DFT results

We ran r2SCAN+rVV10 on Bi<sub>4</sub>CaO<sub>9</sub> [P2/c] and found that its bulk modulus is 84 GPa.